Calculated properties

## the gas-phase ligand exchange BCl3 + SiH2I2 → BCl2I + SiH2ClI
ωB97X-D3(BJ) results
S(TS) − S(separated reactants) at 298 K and 1 bar on the singlet spin surface: -171.1 J/(mol K)
ZPE(TS) − ΣZPE(isolated reactants) for the singlet path: 1.8 kJ/mol

## gas-phase ligand exchange Ru(C2H5)Cp(CO)2 + SiCl4 → RuCpCl(CO)2 + SiCl3CH2CH3
ωB97X-D3(BJ) results
S(TS) − S(separated reactants) at 298 K and 1 bar on the singlet spin surface: -171.2 J/(mol K)
ZPE(TS) − ΣZPE(isolated reactants) for the singlet path: -0.3 kJ/mol

## gas-phase reaction MoOCl4 + Si(OH)2(OSiH3)2 → Mo(OSi(OH)(OSiH3)2)(OH)Cl4, second reactant: a molecular model of a geminal silanol; surface modeled: silica
ωB97X-D3(BJ) (ωB97X-V for some structures) results
S(TS) − S(separated reactants) at 298 K and 1 bar on the singlet spin surface: -195.7 J/(mol K)
ZPE(TS) − ΣZPE(isolated reactants) for the singlet path: -6.3 kJ/mol

## the gas-phase protolysis SiH(CH3)3 + N2H4 → SiH(CH3)2(NHNH2) + CH4
ωB97X-D3(BJ) results
S(TS) − S(separated reactants) at 298 K and 1 bar on the singlet spin surface: -151.2 J/(mol K)
ZPE(TS) − ΣZPE(isolated reactants) for the singlet path: -6.6 kJ/mol

## protonolysis reaction SiH(CH3)3(g) + HCOOH(g) → SiH(CH3)2(OCHO)(g) + CH4(g)
ωB97X-D3(BJ) results
S(TS) − S(separated reactants) at 298 K and 1 bar on the singlet spin surface: -168.8 J/(mol K)
ZPE(TS) − ΣZPE(isolated reactants) for the singlet path: -3.5 kJ/mol

## the gas-phase silylation WH2Cp2 + Si2H6 → WH(SiH3)Cp2 + SiH4
ωB97X-D3(BJ) results
S(TS) − S(separated reactants) at 298 K and 1 bar on the singlet spin surface: -157.2 J/(mol K)
ZPE(TS) − ΣZPE(isolated reactants) for the singlet path: -0.2 kJ/mol

## gas-phase reaction Si(OCH3)3(CH2CH2CH3) + cyclo[OSiH2OSiH2] → Si(OCH3)2(CH2CH2CH3)(OSiH2OSiH2OCH3), second reactant: a molecular model of a siloxane ring of two Si; surface modeled: silica
ωB97X-D3(BJ) results
S(TS) − S(separated reactants) at 298 K and 1 bar on the singlet spin surface: -207.3 J/(mol K)
ZPE(TS) − ΣZPE(isolated reactants) for the singlet path: 9.4 kJ/mol

## the gas-phase reaction HfI4 + SiH(NH2)3 → HfHI3 + SiI(NH2)3, second reactant: a molecular model of a hydride on nitride; surface modeled: silicon nitride
ωB97X-D3(BJ) results
remark: another of the model's groups binds in the highest saddle, which may lie too low
S(TS) − S(separated reactants) at 298 K and 1 bar on the singlet spin surface: -189.5 J/(mol K)
ZPE(TS) − ΣZPE(isolated reactants) for the singlet path: 5.6 kJ/mol